1. cubic IrThBa2O6 (#225): DFT-r2SCAN unscreened plasma energy of free electrons 1.86 eV, lowest plasmon 0.85 eV, width of clear window above plasmon 1.89 eV, sunlight absorbed by an opaque piece 83 %, daylight through a 10 nm film 91 %, mean interband ε2 from 800 to 2500 nm 0.02
2. Pd3Pb (Pm-3m): DFT-r2SCAN unscreened plasma energy of free electrons 1.81 eV, lowest plasmon 20.70 eV, plasmonic quality −ε1/ε2 at 633 nm 0.43, sunlight absorbed by an opaque piece 34 %, daylight through a 10 nm film 14 %, mean interband ε2 from 800 to 2500 nm 43